1T-Ta2CS2, atomically thin sheet, 1-layer / LDA / DOS near EF (about ±0.2 eV) 0.291 states/eV per atom
hexagonal Mg3Y3Rh2Zn in P-62m, hexagonal, (10-10) surface, 12.8 Å thick / WC (remark: doubtful) / DOS near EF (about ±0.2 eV) 0.760 states/eV per atom
tetragonal CoPtNi3 in I4mm, tetragonal / PBEsol / DOS near EF (about ±0.2 eV) 1.440 states/eV per atom / degree of spin polarisation around EF -68.87 % / modulus of rigidity (Hill average) 103.9 GPa / Hill-averaged Young's modulus 272.4 GPa / stiffness matrix element C11 413.9 GPa / stiffness matrix element C12 126.4 GPa
MoNiSi in Pnma, (100) surface, 6.0 Å film / SOGGA / DOS near EF (about ±0.2 eV) 0.608 states/eV per atom